Calculated properties

crystal & symmetry & case & observed & theory & result \\
\hline
BeZnSi$_{2}$P$_{4}$ & I$\bar{4}$, #82 & - & - & r²SCAN+rVV10 & theoretical bandgap energy 1.5 eV \\
Ag2BeSnTe4 & I-42m & - & - & r²SCAN+rVV10 & magnetic moment 0.0 μB per atom \\
CuInSiSe$_{4}$ & I$\bar{4}$, #82 & - & - & HSE & theoretical minimum direct band gap 2.19 eV; theoretical band gap including spin-orbit coupling 2.10 eV \\
SrAlTaO$_{5}$ & C2/c, #15 & - & - & r²SCAN & κ$_{lat}$ along the a axis at 300 K from the phonon Boltzmann equation in r2SCAN 4.73 W/(m·K); BTE-calculated b-direction phonon thermal conductivity κ$_{ph}$ at 300 K in r2SCAN 3.22 W/(m·K); κ$_{ph}$ ∥ c (300 K, BTE, r2SCAN) 4.48 W/(m·K); MFP below which phonons contribute 50% of κ$_{lat}$ at 300 K (r²SCAN, BTE) 15.7 nm; r2SCAN-BTE orientationally averaged lattice thermal conductivity at 300 K in the isotopically pure limit 4.39 W/(m·K); 4ph scattering rate Γ$_{4ph}$ normalised by the total rate for heat-carrying modes at 300 K (BTE with r2SCAN force constants) 11.7 % \\
Co$_{4}$Ga$_{3}$Ge(11$\bar{2}$0) & R3, #146 & - & - & r²SCAN & surface energy 1.7 J/m^2 \\
ZrSnO4 & P2/c & temperature: 300, grain: 20 & - & r²SCAN & κ$_{ph}$ ∥ c (300 K, BTE, r2SCAN) 13.55 W/(m·K) \\
beta-europium orthosilicate & - & - & - & r²SCAN & lowest zone-center optical phonon frequency 53 cm^-1 \\
Sc$_{2}$IrGa & P4/mmm, #123 & - & - & r²SCAN & E$_{form}$ -0.9 eV/atom \\
CaPtZn$_{2}$ & Cmcm, #63 & spin-orbit: if heavy & - & the Boltzmann equation for a metal (r²SCAN, scaled by Ziman's formula, with PBEsol's spin-orbit correction) & phonon-limited resistivity at 77 K from the Ziman formula (r2SCAN, including any spin-orbit correction) 8.31 μΩ-cm \\
K$_{3}$Hg$_{11}$ & Immm, #71 & - & density 10.13 g/cm³ (α-La3Al11 type, X-ray density from lattice parameters) & r²SCAN & ρ$_{calc}$ 9.36 g/cm^3; decomposition energy (negative if stable) 9 meV atom⁻¹; cohesive energy 0.78 eV/atom; DOS at the Fermi level 0.32 per eV per atom \\
YZr$_{2}$Ru$_{3}$ & P4/mmm, #123 & - & - & phonons alone in r²SCAN, at 300 K & electronic mean free path ℓ at T = 300 K from r²SCAN, with any spin–orbit coupling correction included 34.5 nm; intrinsic (phonon-limited) resistivity ρ at 300 K 4.53 μΩ-cm \\
HfTi$_{2}$N & Cmmm, #65 & - & - & Ziman's formula (on r²SCAN's electron-phonon coupling, with PBEsol's spin-orbit correction) & r2SCAN phonon-limited temperature coefficient of resistivity α at 300 K with any correction for spin-orbit coupling 0.419 % per K \\